First-principles data

We ran HISS on interstitial O in amorphous InGaZnO4 (at a site where it rests at charge 0 as a peroxide ion, with O bonded to In at 2.15 Å, Ga at 2.20 Å, In at 2.30 Å, and O bonded to Ga at 1.95 Å, Zn at 2.13 Å) (remark: a learned potential made the glass; not checked against measurements, and a related check on crystals missed; a single hole may be bound too weakly; one site in one model; includes a lasting rearrangement of the glass) and found that its effective U parameter (correlation energy) is -2.04 eV.